DFT results

Crystal; Symmetry; Functional; Result
trigonal Hf2N2S; P-3m1; r2SCAN meta-GGA; "electrons per atom (filled shells, Hf 5d) 2.0; band centre from the valence band top (filled shells, Hf 5d) -3.93 eV; electrons per atom (filled shells, N 2p) 4.1; band centre from the valence band top (filled shells, N 2p) -3.37 eV; electrons per atom (filled shells, S 3p) 4.8; band centre from the valence band top (filled shells, S 3p) -3.16 eV"
rhombohedral Rb3K3PbBr8; R-3m; r2SCAN+rVV10; "electrons per atom (filled shells, Rb 4p) 6.0; band centre from the valence band top (filled shells, Rb 4p) -9.41 eV; electrons per atom (filled shells, K 3p) 6.0; band centre from the valence band top (filled shells, K 3p) -12.08 eV; electrons per atom (filled shells, Pb 6s) 2.0; band centre from the valence band top (filled shells, Pb 6s) -6.11 eV"
tetragonal ZrNiBC; P4/nmm; r2SCAN meta-GGA; "electrons per atom (filled shells, Zr 4d) 2.8; band centre from the Fermi level (filled shells, Zr 4d) -3.95 eV; electrons per atom (filled shells, Ni 3d) 8.8; band centre from the Fermi level (filled shells, Ni 3d) -2.71 eV; electrons per atom (filled shells, B 2p) 2.6; band centre from the Fermi level (filled shells, B 2p) -5.11 eV"
Pr2US5; Pnma; r2SCAN meta-GGA; "electrons per atom (filled shells, Pr 5d) 1.8; electrons per atom (filled shells, U 6d) 2.3; electrons per atom (filled shells, U 5f) 2.8; band centre from the valence band top (filled shells, U 5f) -1.00 eV; electrons per atom (filled shells, S 3p) 4.6; band centre from the valence band top (filled shells, S 3p) -3.12 eV"
monoclinic Na3Ti2VTe6; C2/m; r2SCAN+rVV10; "electrons per atom (filled shells, Te 5p) 4.8; band centre from the valence band top (filled shells, Te 5p) -2.80 eV"
tetragonal PaRhIn5; P4/mmm; r2SCAN meta-GGA; "electrons per atom (filled shells, Pa 6d) 3.3; band centre from the Fermi level (filled shells, Pa 6d) -2.76 eV; electrons per atom (filled shells, Pa 5f) 1.7; band centre from the Fermi level (filled shells, Pa 5f) -0.54 eV; electrons per atom (filled shells, Rh 4d) 8.4; band centre from the Fermi level (filled shells, Rh 4d) -2.47 eV"
Rb2HfS3; Cmcm; r2SCAN+rVV10; "electrons per atom (filled shells, Rb 4p) 6.0; band centre from the valence band top (filled shells, Rb 4p) -10.37 eV; electrons per atom (filled shells, Hf 5d) 2.7; electrons per atom (filled shells, S 3p) 4.9; band centre from the valence band top (filled shells, S 3p) -1.67 eV"
RhPt6Cu; C2/m; r2SCAN meta-GGA; "electrons per atom (filled shells, Rh 4d) 8.2; band centre from the Fermi level (filled shells, Rh 4d) -2.72 eV; electrons per atom (filled shells, Pt 5d) 8.9; band centre from the Fermi level (filled shells, Pt 5d) -3.50 eV; electrons per atom (filled shells, Cu 3d) 9.7; band centre from the Fermi level (filled shells, Cu 3d) -2.36 eV"